| crystal | space group | theory | volume [Å³/atom] |
|---|---|---|---|
| PtCs2Te2 | #12 | PET-OMAD-S (machine-learned potential) | 36.9 |
| Ir3S2Te4 | #12 | r²SCAN | 21.6 |
| Pt4Ta3HfSi4 | #6 | HSE06 | 15.2 |
| In3CdGa2Zr10 | #42 | r²SCAN | 21.6 |